First-principles data

formula; symmetry; system; measured; theory; remark; result
Rb₂CrF₆; Fm3̄m, no. 225; -; -; LAK; -; E_f -3.0 eV/atom
(110) c-boron nitride surface; -; film 5.1 angstroms in thickness; -; GGA-PBE; -; "mean nearest-neighbour distance 1.485 angstrom; extent of the slab's atomic coordinates along the surface normal 3.820 angstrom; minimum distance between any two atoms 1.461 angstrom"
(112̄0) CrMo₃C₂N₂ surface; P6̄m2, no. 187; film 5.6 angstroms in thickness; -; GGA-PBEsol; doubtful; vacuum work function 4.2 eV
ordered GeS₀.₅Se₀.₅; -; 2D sheet; -; GGA-PBEsol; -; "cell parameter a 3.842 angstrom; lattice parameter b 4.072 angstrom; geometric thickness (center to center of the outermost atoms) 2.488 angstrom"
Pb₂ZnO₃; P4mm, no. 99; In_Pb center (site 3 of 4), 12.5% In doping; -; DFT-LDA; -; "total magnetic moment per cell 0.918 μB; largest local spin magnetic moment μ_spin 0.382 μB"
(001) PdF2-type magnesium difluoride surface; -; film 9.9 angstroms in thickness; bulk MgF2 (P42/mnm): band gap 12.0 eV; GGA-PBEsol; -; calculated band-gap energy 5.6 eV
Pt3NiSi4; Cmc21; -; -; PET-OMat-S (machine-learned potential); -; atomic volume 15 Å³/atom
ordered Ba₀.₅Sr₀.₅TiO₃; Fm3̄m, no. 225; -; -; GGA-PBE; -; average electron effective mass 0.60 m_e